First-principles data

alpha-quartz silica (No. 154), substitutional Ag on the Si site, charge +1, spin 1, about C1 symmetry, nucleus: O with 1 Si at 1.63 Å and 1 Ag at 1.89 Å, 3.15 Å from the atom with the most spin / HSE06 hybrid DFT (remark: a lower, rearranged state exists; may be spin-contaminated) / ¹⁷O principal hyperfine coupling constant (smallest in magnitude) 14.6 MHz / ¹⁷O A-tensor eigenvalue of intermediate magnitude 21.0 MHz / oxygen-17 hyperfine interaction tensor eigenvalue farthest from zero -48.8 MHz / A_iso^core(¹⁷O) 16.0 MHz